Computed values

In4P2AsSb (Cm), Si_P defect (site 3 of 4), substituted fraction x = 1/8
functional: r²SCAN
calculated energy gap between occupied and unoccupied states: 0.000 eV

low-pressure Mg3BN3, Er_Mg defect (4-fold site), substituted fraction x = 1/24
functional: HSE06
calculated energy gap between occupied and unoccupied states: 0.000 eV

La3Mn2Sb3O14 (R-3m)
functional: LDA
calculated energy gap between occupied and unoccupied states: 0.021 eV

Cd6SSe4Te (Cm), neutral H_i defect, calculated in a cell of 36 atoms
functional: LDA
calculated energy gap between occupied and unoccupied states: 0.000 eV

copper mercury fluoride CuHgF5 (P-1)
functional: HSE06
calculated energy gap between occupied and unoccupied states: 2.198 eV
highest spin moment of any atom: 1.190 μB

cesium potassium silver antimonide Cs3KAg2Sb2 (Pm), Hg_Ag defect, substituted fraction x = 1/8
functional: HSE06
calculated energy gap between occupied and unoccupied states: 0.240 eV
highest spin moment of any atom: 0.104 μB

stannite-type Cu2CdSnTe4
functional: HISS
calculated energy gap between occupied and unoccupied states: 1.149 eV

Sn3Ge2Se10 (P-1)
functional: LDA
calculated energy gap between occupied and unoccupied states: 0.077 eV

YZnPS, neutral P_S defect in a sheet, calculated in a cell of 32 atoms
functional: HISS
calculated energy gap between occupied and unoccupied states: 1.111 eV
net spin magnetisation per cell: 1 μB

magnesium niobium sulfide MgNb2S4 (Pnnm), neutral H_i defect, calculated in a cell of 28 atoms
functional: r²SCAN
remark: doubtful: a missing or small moment may come from starting with too little spin, or none
calculated energy gap between occupied and unoccupied states: 0.000 eV

barium chromium sulfide BaCrS2 (P4/nmm), Cs_Ba defect, substituted fraction x = 1/8
functional: PBEsol
remark: doubtful: the moment doesn't fit the electron count, so bands are partly filled on this k-mesh
calculated energy gap between occupied and unoccupied states: 0.000 eV

Ge (P4_32_12), Rh_Ge defect (site 2 of 2), substituted fraction x = 1/24
functional: OFR2
calculated energy gap between occupied and unoccupied states: 0.000 eV

ZrPtSSe3 (Pm), neutral S-on-Se antisite (site 3 of 3), 24-atom cell
functional: rVV10
calculated energy gap between occupied and unoccupied states: 0.144 eV

RbNa4I5 (C2/m), neutral I-on-Na antisite (site 1 of 2), 30-atom cell
functional: HSE06
calculated energy gap between occupied and unoccupied states: 2.315 eV

Si13C (Imm2), P_Si defect (site 3 of 7), x_P = 3.85%
functional: HSE06
calculated energy gap between occupied and unoccupied states: 0.000 eV

triclinic CuWO4 (P-1)
functional: r²SCAN
remark: not the ground state
calculated energy gap between occupied and unoccupied states: 0.813 eV